Calculated properties

Calculations on TlUOBr4 [#12] with r2SCAN+rVV10 yield a formation enthalpy of -1.77 eV per atom.
With r2SCAN+rVV10, we obtain for BiAs2Te3I3 [#146] a formation enthalpy of -0.22 eV per atom.
Experiment gives BaO (Fm-3m) a formation enthalpy of -553.5 kJ/mol. Calculations on baria [#187] with r2SCAN yield a formation enthalpy of -2.64 eV per atom.
Calculations on CrNbVO6 [#102] with PBE+U yield a formation enthalpy of -2.64 eV per atom.
Calculations on Rb3AlO3 [C2/m] with r2SCAN+rVV10 yield a formation enthalpy of -2.16 eV per atom.
Calculations on Rb2AgVSe4 [#70] with r2SCAN yield a formation enthalpy of -1.03 eV per atom.
In experiments on PbSeO3 (P21/m), the formation enthalpy is -1.104 eV/atom (298 K). Calculations on PbSeO3 [P21/c] with PBE yield a formation enthalpy of -1.03 eV per atom.
With r2SCAN+rVV10, we obtain for O3-sodium titanium disulfide [#166] a formation enthalpy of -1.61 eV per atom.
Calculations on NbMo3O11 [Cm] with r2SCAN yield a formation enthalpy of -2.23 eV per atom.
With HSE06, we obtain for La3AcO4Cl4 [Pmm2] a formation enthalpy of -3.33 eV per atom.
Calculations on CsLi2AsS4 [#121] with PBEsol yield a formation enthalpy of -0.82 eV per atom.
With PBEsol, we obtain for Rb2Ba2Sr2W2O11 [P1] a formation enthalpy of -2.58 eV per atom.